Crystal	Case	Method	Remark	Result
CH<sub>3</sub>C(CH)NC(CH<sub>2</sub>)NC(CH<sub>2</sub>)CH<sub>3</sub> adsorbed on Al/Cu-terminated η2-CuAl(001) (axes b < c < a)	-	rev-vdW-DF2	this method missed its lab check	formation energy (against CH4(g), NH3(g) and H2(g)) 7.11 eV
N(CH<sub>3</sub>)<sub>2</sub> ligand loss, Mo((CH<sub>3</sub>)<sub>3</sub>CN)2(N(CH<sub>3</sub>)<sub>2</sub>)2(ads) → Mo((CH<sub>3</sub>)<sub>3</sub>CN)2(N(CH<sub>3</sub>)<sub>2</sub>)(ads) + N(CH<sub>3</sub>)<sub>2</sub>(ads), on Mo(110) with 14.3 Zn atoms/nm² preadsorbed	slab area 1.75 × 10⁻¹⁴ cm² per cell	optB88-vdW//rev-vdW-DF2	the same calculation in rev-vdW-DF2 missed its lab check on clean surfaces' barriers; DFT didn't follow the whole path; it binds differently on the clean surface	energy of the transition state less that on the clean surface, both relative to the gas 3.27 eV
aqueous deprotonation step [Te(C<sub>3</sub>H<sub>2</sub>O<sub>4</sub>)(OH)<sub>5</sub>]⁻ → [TeO(C<sub>3</sub>H<sub>2</sub>O<sub>4</sub>)(OH)<sub>4</sub>]²⁻ + H⁺	ligand, in any protonation state: malonate	r2SCAN-D4/SMD//B3LYP-D4 with 12 explicit outer waters	the same calculation in ωB97M-V/SMD missed its lab check; the method's mean absolute error on like measurements is 2.6 log units	pKa at 25 °C 5.7
clean α-Al<sub>2</sub>O<sub>3</sub>(0001)	surface Al atom (bonded to 3 O, and to N of the adsorbate; 0.3 Å above the adsorbate-free surface's top heavy atom; one of 2 alike) beside intact adsorbed Ta(NtBu)(NEt2)3, coverage 0.73 × 10¹⁴ cm⁻²	PBEsol ΔSCF on r2SCAN+rVV10 geometries	its lab check passed, but had no case like this; partly dissociated, with a bond stretched by over 18%	core-level Al 2p3/2 binding-energy shift (relative to the substrate's own line) -0.92 eV